First-principles data

Task: estimate the hybrid DFT (HSE06) result for a Mo interstitial (Mo_i) in In4AsP3 [P-43m] (ordered phase of the alloy).
Answer: shortest Mo–P bond length, q = +4 2.40 Å, shortest Mo–P bond length, q = +2 2.71 Å, shortest Mo–P bond length, q = +1 2.77 Å and shortest Mo–P bond length, q = 0 2.46 Å